Calculations on TiNiGa (P-62m) with DFT (PBE) yield a total magnetic moment per atom of 0.0 μB per atom.
Calculations on TlSO3F (R-3m) with rev-vdW-DF2 yield a total magnetic moment per atom of 0.0 μB per atom.
With hybrid DFT (HSE06), we obtain for α-NaS (#189) a total magnetic moment per atom of 0.0 μB per atom.
Calculations on U3TaSb5 (P63/mcm) with r2SCAN+rVV10 (remark: the magnetic order is undecided) yield a total magnetic moment per atom of 0.3 μB per atom.
Calculations on Zn3Si2S7 (C2221) with DFT (r2SCAN) yield a total magnetic moment per atom of 0.0 μB per atom.
Calculations on CaNaAs (#129) with DFT (PBE) yield a total magnetic moment per atom of 0.0 μB per atom.
With r2SCAN+rVV10, we obtain for BeSbF$_{5}$ (#85) a total magnetic moment per atom of 0.0 μB per atom.
With DFT (r2SCAN), we obtain for RhNaGeO$_{4}$ (#59) a total magnetic moment per atom of 0.0 μB per atom.
Calculations on Pt$_{2}$La$_{2}$Sb (#15) with DFT (r2SCAN) yield a total magnetic moment per atom of 0.0 μB per atom.
With r2SCAN+rVV10, we obtain for Na$_{2}$N$_{3}$I (#14) a total magnetic moment per atom of 0.0 μB per atom.
Calculations on Ca$_{3}$O$_{5}$H$_{4}$ (#164) with r2SCAN+rVV10 yield a total magnetic moment per atom of 0.0 μB per atom.
Calculations on MoCrLi$_{2}$S$_{4}$ (#10) with DFT (r2SCAN) yield a total magnetic moment per atom of 0.0 μB per atom.
Calculations on paraelectric TaLiO$_{3}$ with hybrid DFT (HSE06) yield a total magnetic moment per atom of 0.0 μB per atom.
With r2SCAN+rVV10, we obtain for SnSr$_{2}$Na$_{3}$KAs$_{4}$ (#185) a total magnetic moment per atom of 0.0 μB per atom.
Calculations on Ba2CoNbO6 (R-3m) with DFT (r2SCAN) yield a total magnetic moment per atom of 0.0 μB per atom.
Calculations on CoF$_{3}$ (#140) with hybrid DFT (HSE06) yield a total magnetic moment per atom of 0.0 μB per atom.
With r2SCAN+rVV10, we obtain for PtPbS$_{3}$ (#62) a total magnetic moment per atom of 0.0 μB per atom.
With r2SCAN+rVV10, we obtain for PbBr$_{2}$ (#164) a total magnetic moment per atom of 0.0 μB per atom.
With DFT (PBE), we obtain for Bi2O3 (Cmc21) a total magnetic moment per atom of 0.0 μB per atom.
With hybrid DFT (HSE06), we obtain for CdNaP (#194) a total magnetic moment per atom of 0.0 μB per atom.
With DFT (r2SCAN), we obtain for AgC (#187) a total magnetic moment per atom of 0.0 μB per atom.
With r2SCAN+rVV10, we obtain for Pt$_{2}$CsO$_{3}$ (#164) a total magnetic moment per atom of 0.0 μB per atom.
Calculations on Bi$_{2}$K$_{3}$O$_{2}$F$_{5}$ (#129) with DFT (r2SCAN) yield a total magnetic moment per atom of 0.0 μB per atom.
With HSEsol, we obtain for Ag2CdI4 (I-42m) a total magnetic moment per atom of 0.0 μB per atom.
Calculations on OsNi$_{2}$W$_{2}$Ta$_{3}$ (#99) with DFT (PBE) yield a total magnetic moment per atom of 0.0 μB per atom.
With DFT (r2SCAN), we obtain for Bi$_{2}$Sn$_{4}$In$_{3}$Au$_{3}$ (#156) a total magnetic moment per atom of 0.0 μB per atom.
With DFT (PBE), we obtain for CrFeLi$_{2}$O$_{4}$ (#74) a total magnetic moment per atom of 0.0 μB per atom.
With DFT (r2SCAN), we obtain for Ti3Tl (Pm-3m) a total magnetic moment per atom of 1.2 μB per atom.
Calculations on Ba6ZrO8 (Fm-3m) with hybrid DFT (HSE06) yield a total magnetic moment per atom of 0.0 μB per atom.
With hybrid DFT (HSE06), we obtain for AlBe$_{2}$CuSe$_{4}$ (#31) a total magnetic moment per atom of 0.0 μB per atom.
With DFT (r2SCAN), we obtain for AgKTe (#67) a total magnetic moment per atom of 0.0 μB per atom.
Calculations on NaKF$_{2}$ (#227) with DFT (PBEsol) yield a total magnetic moment per atom of 0.0 μB per atom.